Ca3ZrPd4 [P4/mmm] by r2SCAN meta-GGA → main component V_zz of the EFG tensor at Zr 5.26 ×10²¹ V/m², EFG asymmetry (Zr) 0.00, absolute value of the nuclear quadrupole coupling constant of zirconium 22.4 MHz, highest pure quadrupole resonance frequency of zirconium 6.71 MHz
Hg₂Sb₃I [C2/c] by r2SCAN+rVV10 → main component V_zz of the EFG tensor at I -10.5 ×10²¹ V/m², EFG asymmetry (I) 0.24, absolute value of the nuclear quadrupole coupling constant of iodine 174 MHz, highest pure quadrupole resonance frequency of iodine 51.6 MHz
RbLaSnSe₃ [P2₁/m] by r2SCAN+rVV10 → main component V_zz of the EFG tensor at Rb -2.85 ×10²¹ V/m², EFG asymmetry (Rb) 0.29, absolute value of the nuclear quadrupole coupling constant of rubidium 9.19 MHz, highest pure quadrupole resonance frequency of rubidium 4.66 MHz, main component V_zz of the EFG tensor at La 4.30 ×10²¹ V/m², EFG asymmetry (La) 0.48
Mg6ZnIn [P-6m2] by r2SCAN meta-GGA → main component V_zz of the EFG tensor at Zn -0.57 ×10²¹ V/m², EFG asymmetry (Zn) 0.00, absolute value of the nuclear quadrupole coupling constant of zinc 1.69 MHz, highest pure quadrupole resonance frequency of zinc 0.508 MHz, main component V_zz of the EFG tensor at In -0.95 ×10²¹ V/m², EFG asymmetry (In) 0.00
FeRh5Ga2 [I4/mmm] by r2SCAN meta-GGA → main component V_zz of the EFG tensor at Fe -0.91 ×10²¹ V/m², EFG asymmetry (Fe) 0.00, main component V_zz of the EFG tensor at Ga -3.21 ×10²¹ V/m², EFG asymmetry (Ga) 0.00, absolute value of the nuclear quadrupole coupling constant of gallium 13.3 MHz, highest pure quadrupole resonance frequency of gallium 6.64 MHz
Zr₆CuC₄ [Cmcm] by r2SCAN meta-GGA → main component V_zz of the EFG tensor at Cu -4.98 ×10²¹ V/m², EFG asymmetry (Cu) 0.30, absolute value of the nuclear quadrupole coupling constant of copper 26.5 MHz, highest pure quadrupole resonance frequency of copper 13.5 MHz
Zr3TaRu4 [Pmmm] by r2SCAN meta-GGA → main component V_zz of the EFG tensor at Ta 3.50 ×10²¹ V/m², EFG asymmetry (Ta) 0.82, absolute value of the nuclear quadrupole coupling constant of tantalum 268 MHz, highest pure quadrupole resonance frequency of tantalum 53.3 MHz
Ti₅CoAs₂ [I4/mcm] by r2SCAN meta-GGA → main component V_zz of the EFG tensor at Co -0.22 ×10²¹ V/m², EFG asymmetry (Co) 0.00, absolute value of the nuclear quadrupole coupling constant of cobalt 2.22 MHz, highest pure quadrupole resonance frequency of cobalt 0.476 MHz, main component V_zz of the EFG tensor at As 9.27 ×10²¹ V/m², EFG asymmetry (As) 0.94
Rb3La2UTe6 [C2/m] by r2SCAN+rVV10 → main component V_zz of the EFG tensor at La 1.92 ×10²¹ V/m², EFG asymmetry (La) 0.02, absolute value of the nuclear quadrupole coupling constant of lanthanum 9.56 MHz, highest pure quadrupole resonance frequency of lanthanum 2.05 MHz
MnICl₃ [P2₁/c] by r2SCAN+U+rVV10 → main component V_zz of the EFG tensor at Mn 1.64 ×10²¹ V/m², EFG asymmetry (Mn) 0.30, absolute value of the nuclear quadrupole coupling constant of manganese 13.0 MHz, highest pure quadrupole resonance frequency of manganese 3.85 MHz, main component V_zz of the EFG tensor at I 123 ×10²¹ V/m², EFG asymmetry (I) 0.26
Ca₂La₃Ru [Immm] by r2SCAN meta-GGA → main component V_zz of the EFG tensor at Ca -0.89 ×10²¹ V/m², EFG asymmetry (Ca) 0.14, absolute value of the nuclear quadrupole coupling constant of calcium 0.877 MHz, highest pure quadrupole resonance frequency of calcium 0.188 MHz, main component V_zz of the EFG tensor at Ru 1.31 ×10²¹ V/m², EFG asymmetry (Ru) 0.00
CsGaCr₂O₈ [P3̄m1] by r2SCAN meta-GGA → main component V_zz of the EFG tensor at Cs -1.97 ×10²¹ V/m², EFG asymmetry (Cs) 0.00, absolute value of the nuclear quadrupole coupling constant of cesium 0.163 MHz, highest pure quadrupole resonance frequency of cesium 0.035 MHz, main component V_zz of the EFG tensor at Ga -0.28 ×10²¹ V/m², EFG asymmetry (Ga) 0.00
Gd2CI [P63/mmc] by r2SCAN meta-GGA → main component V_zz of the EFG tensor at I 20.5 ×10²¹ V/m², EFG asymmetry (I) 0.00, absolute value of the nuclear quadrupole coupling constant of iodine 341 MHz, highest pure quadrupole resonance frequency of iodine 102 MHz
NaPmTe2 [R-3m] by r2SCAN+rVV10 → main component V_zz of the EFG tensor at Na -0.015 ×10²¹ V/m², EFG asymmetry (Na) 0.00, absolute value of the nuclear quadrupole coupling constant of sodium 0.037 MHz, highest pure quadrupole resonance frequency of sodium 0.019 MHz, main component V_zz of the EFG tensor at Te -0.119 ×10²¹ V/m², EFG asymmetry (Te) 0.00
CsBaAsSe₄ [P2₁/m] by r2SCAN+rVV10 → main component V_zz of the EFG tensor at Cs -6.19 ×10²¹ V/m², EFG asymmetry (Cs) 0.55, absolute value of the nuclear quadrupole coupling constant of cesium 0.514 MHz, highest pure quadrupole resonance frequency of cesium 0.107 MHz, main component V_zz of the EFG tensor at Ba -6.97 ×10²¹ V/m², EFG asymmetry (Ba) 0.18
Co₅Rh [Amm2] by r2SCAN meta-GGA → main component V_zz of the EFG tensor at Rh 1.97 ×10²¹ V/m², EFG asymmetry (Rh) 0.20